With r²SCAN, we obtain for the F-Y pair (FO–YZr) in monoclinic ZrO2 (net charge 0, at the O lattice position having 3 Zr atoms 2.05 to 2.16 Å away) (remark: such values missed their lab check, which had only other elements) a Zr 3d XPS binding energy shift from the pristine host (initial-state approximation, one atom 2.8 Å away from the defect center) of 0.18 eV and a Zr 3d XPS binding energy shift from the pristine host (initial-state approximation, one atom 3.1 Å away from the defect center) of 0.21 eV.